First-principles data

Nb2Cd3P4 (No. 215) / r2SCAN / DOS within ~0.4 eV of EF 0.553 states/eV per atom
zinc-blende CdTe (F-43m), (110) surface, 9.3 Å film / HSE06@PBE / calculated Eg (direct) 2.038 eV; vs expt.: bulk CdTe (zincblende, F-43m): band gap = 1.43 eV (298 K)
ZrVSi (No. 129) / AM05 / DOS within ~0.2 eV of EF 0.500 states/eV per atom
Sr2CaAsBr3 (No. 123) / PBEsol / volume per atom 32.1 Å³ per atom